First-principles data

We ran r2SCAN, from the optical spectrum on ClSTi (space group Pmmn, #59) and found that its ħω_p (Drude) is 3.65 eV.
We ran r²SCAN on CaAgSn (space group P63mc) and found that its volume per atom is 24.5 Å³ per atom.
When As2Mg6O21V4 (space group C2, #5) is calculated with r²SCAN, the magnetic moment is 0.00 μB/atom.
We ran r2SCAN+D4 on the mercury molybdenum oxide HgMoO4 (space group C2/c, #15) and found that its magnetic moment is 0.00 μB/atom.